Computed values

With r²SCAN, we obtain for RbCO in I4/mmm an avg. Bader vol. (Rb) of 25.8 Å³, an avg. Bader vol. (C) of 11.0 Å³ and an avg. Bader vol. (O) of 17.2 Å³.
With r2SCAN+rVV10, we obtain for CuS3I in P1 a NN S–S separation of 2.04 Å, a minimum Cu–S interatomic distance of 2.23 Å and a minimum Cu–I interatomic distance of 2.57 Å.